## clean RuAl(110) slab, N atom (bonded to 2 C and Si, and to Ru of the surface) of intact adsorbed SiMe3(NMe2), surface concentration Γ = 1.00 nm⁻²
r²SCAN on r²SCAN+rVV10 geometries results
net Bader charge of the nitrogen atom in the ground state: -1.42 e
atoms-in-molecules (AIM) charge on N with the core vacancy present and its charge counted: -1.29 e
core-hole-induced increase in the adsorbate's Bader electron count (overestimates CT): 0.39

## aluminum nitride, Al self-interstitial (Alᵢ), charge -1, atom: N with 5 Al at 1.80 to 2.07 Å, 1.8 Å from the defect
r²SCAN results
net Bader charge on N in the ground state: -2.56 e
defect-induced change in the Bader charge on nitrogen: -0.16 e

## α-cristobalite SiO₂(101) surface with 4.9 single silanol groups per nm², N atom (in C2H9N2Si; bonded to 2 H and N; accepting an H bond from O, donating an H bond to O) of the adsorbed product of the step O-SiMe2(NMe2)* + N2H4 → O-SiMe2(NHNH2)* + HNMe2 (earlier: SiMe2(NMe2)2 binds at O-H and loses NMe2 as HNMe2), surface concentration Γ = 0.61 nm⁻²
r²SCAN on r²SCAN+rVV10 geometries results
remark: the product may have lower forms
net Bader charge of the nitrogen atom in the ground state: -0.82 e
atoms-in-molecules (AIM) charge on N with the core vacancy present and its charge counted: -0.95 e
core-hole-induced increase in the adsorbate's Bader electron count (overestimates CT): 0.12

## β-silicon nitride, As replacing N (AsN), charge +2, on the N site with 3 Si at 1.73 Å, atom: N with 3 Si at 1.89 Å and 1 As at 2.05 Å, 2.0 Å from the defect
r²SCAN results
net Bader charge on N in the ground state: -2.03 e
defect-induced change in the Bader charge on nitrogen: 0.28 e

## sinoite (disilicon dinitride oxide), vacancy on the N sublattice (VN), charge +1, atom: N with 3 Si at 1.70 to 1.75 Å, 2.7 Å from the defect
r²SCAN results
remark: the vacancy's electrons may be shared out unevenly
net Bader charge on N in the ground state: -2.29 e
defect-induced change in the Bader charge on nitrogen: 0.02 e

## gallium nitride, B replacing Ga (BGa), net charge 0 e
r²SCAN results
q_Bader(N) averaged over 4 atoms 1.7 Å from the defect center: -1.73 e
q_Bader(Ga) averaged over 12 atoms 3.1 Å from the defect center: 1.60 e
Bader charge on a single N atom at 3.3 Å from the defect centre: -1.61 e

## clean Ir(111), N atom (bonded to N) of intact adsorbed N2, surface concentration Γ = 0.98 nm⁻²
r²SCAN on r²SCAN+rVV10 geometries results
net Bader charge of the nitrogen atom in the ground state: 0.35 e
atoms-in-molecules (AIM) charge on N with the core vacancy present and its charge counted: -0.57 e
core-hole-induced increase in the adsorbate's Bader electron count (overestimates CT): 0.96

## 4H-silicon carbide, N-F pair (NC–FC), 4H polytype, charge 0, on the C site with 4 Si at 1.89 Å and the C site with 4 Si at 1.88 to 1.90 Å, atom: N with 3 Si at 1.74 to 1.80 Å and 1 F at 2.25 Å, part of the defect
r²SCAN results
net Bader charge on N in the ground state: -2.27 e